Calculated properties

crystal & method & remark & 298 K reaction enthalpy [kJ mol⁻¹] \\
\hline
gas-phase reaction Ga(CH3O)2(CH3) + CH3OH → Ga(CH3O)3 + CH4 & PBE0-D3(BJ)//ωB97X-D3(BJ) & - & -45.7 \\
the gas-phase protolysis Mo((CH3)3CN)2Cl2 + HI → Mo((CH3)3CN)2ClI + HCl & PW6B95-D3(BJ)//ωB97X-D3(BJ) & the same calculation in ωB97M-V missed its lab check on transition metals' reaction enthalpies & -9.3 \\
gas-phase silylation MgCp2 + SiH4 → Mg(SiH3)Cp + CpH & r2SCAN-D4//ωB97X-D3(BJ) & not checked against measurements & 131.4 \\
ReF6 + Al(C2H5)3 → Re(C2H5)F5 + Al(C2H5)2F (gas-phase ligand exchange) & PBE0-D3(BJ)//ωB97X-D3(BJ) & not checked against measurements; strong spin-orbit coupling is left out & -126.4 \\
the gas-phase ligand exchange TiCpCl3 + Al(CH3)3 → Ti(CH3)Cl3 + Al(CH3)2Cp & r2SCAN-D4//ωB97X-D3(BJ) & not checked against measurements & 92.3 \\
the gas-phase ligand exchange Ta(CH3O)5 + Al(CH3)3 → Ta(CH3O)4(CH3) + Al(CH3O)(CH3)2 & PW6B95-D3(BJ)//ωB97X-D3(BJ) & not checked against measurements & -1.8 \\
gas-phase reaction TaF5 + CH3SH → Ta(CH3S)F4 + HF & CCSD(T)//ωB97X-D3(BJ) & the same calculation in ωB97M-V missed its lab check on transition metals' reaction enthalpies & 60.3 \\
gas-phase reaction Sn(CH3)4 + PH3 → Sn(CH3)3(PH2) + CH4 & PW6B95-D3(BJ)//ωB97X-D3(BJ) & - & -63.1 \\